Calculated properties

- wurtzite cadmium(II) oxide(112̄0), 7.2 Å thick: PBEsol surface energy γ 0.8 J/m2 [expt.: CdO (Fm-3m): mean surface energy = 0.5 J/m² (rough surface enthalpy from heat of dissolution of powder, heat of solution calorimetry)]
- AcF₆Ga(112̄0) [R3̄m], 3.6 Å thick: PBEsol IP 8.9 eV